According to GGA-PBEsol, CaSbO3 [C2/m] has an effective mass of electrons of 0.45 m₀.
At the HSE06+D3 level, C3H9ClSn [P2_1/m, no. 11] (at 1 GPa) shows an effective mass of electrons of 0.58 m₀.
According to r2SCAN+D3(BJ), C5H4N2O3Te2 [P-1, no. 2] (remark: doubtful) has an effective mass of electrons of 2.17 m₀.
At the rVV10 level, C18H8N4O2 [C2/m, no. 12] (at 4 GPa) (remark: doubtful) shows an effective mass of electrons of 1.56 m₀.
According to LDA, In2 Mg1 Se2 Te2 [C2, no. 5] has an effective mass of electrons of 0.13 m₀.
According to mBEEF, zincblende MgSe (shear strain of +3.38% between the [001] and [110] directions) has an effective mass of electrons of 0.24 m₀.
At the GGA-PBEsol level, Ba1 Ca2 Cd1 O8 Si2 [P-3m1, no. 164] shows an effective mass of electrons of 0.41 m₀.
At the r2SCAN+D3(BJ) level, C20H16Br2 [P-1, no. 2] (ε_biax = -0.75% in the (001) plane) shows an effective mass of electrons of 1.48 m₀.
According to GGA-PBEsol, Cs1 Ge1 I6 Sb1 [P-31c, no. 163] has an effective mass of electrons of 0.52 m₀.
According to r²SCAN, Al1 Ga4 In1 N6 [P3, no. 143] has an effective mass of electrons of 0.19 m₀.
According to r²SCAN, Na3 Se4 Ta1 [I-42m, no. 121] (using the Na3TaS4 cell parameters) has an effective mass of electrons of 1.01 m₀.
At the SCAN level, Ag3 P11 [Cm, no. 8] (ε_biax = -1.5% in the (001) plane) shows an effective mass of electrons of 0.48 m₀.
According to r²SCAN, Ca3 Mg1 Mo4 O16 [C2, no. 5] (shear strain of +3% between the [001] and [010] directions) (remark: doubtful) has an effective mass of electrons of 5.14 m₀.
According to rev-vdW-DF2, C4H3RuO4P [Cc, no. 9] (remark: doubtful) has an effective mass of electrons of 4.93 m₀.
According to r2SCAN+D3(BJ), Cl3 I1 [P-1, no. 2] (at 1 GPa) has an effective mass of electrons of 0.54 m₀.
According to HISS, 1T-Lu2CCl2 [P-3m1, no. 164] has an effective mass of electrons of 0.46 m₀.
At the GGA-PBEsol level, Ca2 O1 S1 [Pmmn, no. 59] shows an effective mass of electrons of 0.47 m₀.
According to LAK, La2 Mg1 O4 [Cmce, no. 64] has an effective mass of electrons of 1.14 m₀.
At the r2SCAN+rVV10 level, Ge6 Se3 Sn1 Te4 [R3m, no. 160] (ε_biax = +1.5% in the (0001) plane) (remark: doubtful) shows an effective mass of electrons of 0.18 m₀.
According to LDA, O4 Sc1 Ta1 [P2_1, no. 4] (shear strain of +4.5% between the [100] and [010] directions) has an effective mass of electrons of 2.07 m₀.
According to rev-vdW-DF2, La2GeBr2 [P-3m1] (+3.38% shear strain between [1-100] and [11-20]) (remark: doubtful: the gap is so narrow that the bands may be inverted) has an effective mass of electrons of 0.25 m₀.
At the rMS-RPBEl level, S1 Se1 Si1 [P2_1/c, no. 14] (-1% uniaxial strain parallel to [001]) (remark: doubtful) shows an effective mass of electrons of 0.73 m₀.
At the HISS level, Au3 Bi3 Se1 Te5 [Cm, no. 8] shows an effective mass of electrons of 0.18 m₀.
According to r²SCAN, BaTl2Se2O8 [R-3m] has an effective mass of electrons of 0.60 m₀.